First-principles data

LAK on r2SCAN geometries run on amorphous In-Ga-Zn oxide (In:Ga:Zn = 4:2:3), O atom (bonded to 2 In and 1 Ga; 2.74 Å from the defect) at an O vacancy holding one H (charge -1; as H on metal; the missing O was bonded to 1 In, 1 Ga and 2 Zn; nearest metals In at 1.4 Å, In at 2.1 Å, In at 2.1 Å, Zn at 3.0 Å and Ga at 3.4 Å) (remark: such values missed their lab check; a learned potential made the glass; metals trap two of the electrons, and in HSE06 such forms are almost never as stable as charge +1) finished: quadrupole coupling C_Q of ¹⁷O = 4.54 MHz